SCAN run on Hg4SSeTe2 in Amm2, No. 38 (remark: doubtful: it includes the strain energy of another functional's geometry) finished: formation energy = -0.15 eV atom⁻¹
DFT (r2SCAN) run on MgCdTeS in Pm, No. 6, +1.8% shear deformation between [001] and [010] (remark: without LO-TO splitting) finished: highest optical phonon frequency at Γ = 334 cm-1
PET-OMAD-S+D3(BJ) (machine-learned potential) run on In4GaAs5 in Imm2, No. 44 finished: incompressibility = 60 GPa
DFT (r2SCAN) run on CaNiCuSi in P-6m2, No. 187 finished: phonon-limited in-plane resistivity ρ_ab at 300 K = 7.441 μΩ·cm, phonon contribution to the c-axis resistivity at 300 K = 63.50 μΩ·cm, λ = 0.275, electron MFP at 300 K = 11.52 nm
hybrid DFT (HSE06) run on Mg2CdSc6Zn3 in Cmmm, No. 65 finished: calculated VBM–CBM gap = 0.00 eV
r²SCAN+SOC run on L10 MnPd finished: density of states within about 0.4 eV of the Fermi energy = 0.325 states/eV per atom, max. atomic spin moment m_s = 4.135 μ_B, maximum absolute local orbital moment = 0.005 μ_B; vs expt.: MnPd (CuAuI type, P4/mmm): ordered moment = 4.4 μB (for Mn, 298 K, neutron diffraction)
DD-RSH-CAM run on BiInO2S in P4mm, No. 99 finished: calculated VBM–CBM gap = 3.03 eV
DFT-PBEsol run on Ti2Ni2Si in Immm, No. 71 finished: mean atomic volume = 13.2 Å³/atom
r²SCAN+D3(BJ) run on Hf3TeSe in Cmcm, No. 63 finished: density of states within about 0.4 eV of the Fermi energy = 0.391 states/eV per atom, highest zone-center phonon frequency of the computed cell = 200.1 cm-1, mixing enthalpy with respect to I4/mmm Hf3Te2 and I4/mmm Hf3Se2 = 11.55 meV per atom
rVV10 run on PtPdSe4 in C2/m, -0.75% biaxial strain in the (100) plane (remark: without LO-TO splitting) finished: highest optical phonon frequency at Γ = 214 cm-1
HISS run on Ag2CdVTe4 in I-42m, No. 121 (remark: doubtful: it relaxed to a cell whose proportions differ from the given one's by over 8%) finished: net magnetic moment μ = 0.13 Bohr magnetons per atom
hybrid DFT (HSE06) run on CaNiZn in Imma, No. 74 finished: calculated VBM–CBM gap = 0.00 eV
HISS+SOC run on Fr2NaTl3Cl6 in Amm2 finished: calculated E_g^dir = 3.844 eV
PET-OMAD-S (machine-learned potential) run on Hf2V2C3N in Pmmm, No. 47 finished: minimum optical phonon frequency ω_min at the Γ point (imaginary modes negative) = 128.2 cm-1
PET-OMAD-S (machine-learned potential) run on Zr2Zn2GaGe in P-6m2 finished: second-order elastic constant C44 = 83.55 GPa, ν_VRH = 0.259, longitudinal wave velocity of the polycrystalline aggregate = 5.179 km s⁻¹, v_t (polycrystal) = 2.952 km s⁻¹, θ_D^el = 382.4 K
HISS run on PbSnS2 in R-3m, No. 166 finished: calculated E_g^dir = 0.327 eV
MACE-MPA-0 (machine-learned potential) run on Ca2NiPtIn4 in Amm2, No. 38 finished: formation energy = -0.54 eV atom⁻¹
MACE-MPA-0 (machine-learned potential) run on Co2AuIn in P4/mmm, No. 123 finished: formation energy = 0.18 eV atom⁻¹
SG4 run on NiAs-type BaO finished: mean atomic volume = 19.9 Å³/atom
DFT (r2SCAN) run on SiGe in P63mc, No. 186 (remark: doubtful) finished: low-frequency dielectric constant = 12.9
DFT (r2SCAN) run on BaSrCa2O2Te2 in P3m1, No. 156, ε_biax = +2.4% in the (0001) plane (remark: without LO-TO splitting) finished: highest optical phonon frequency at Γ = 555 cm-1
rVV10 run on WRe2S5Te in P3m1, on the lattice of WTa2S5Te finished: calculated VBM–CBM gap = 0.00 eV
DFT (r2SCAN) run on TiMo3 in Cmcm, No. 63 finished: density of states within about 0.2 eV of the Fermi energy = 0.724 states/eV per atom
DFT-PBEsol run on CdZn4S2Se3 in R3m, No. 160 finished: minimum optical phonon frequency ω_min at the Γ point (imaginary modes negative) = 32.96 cm-1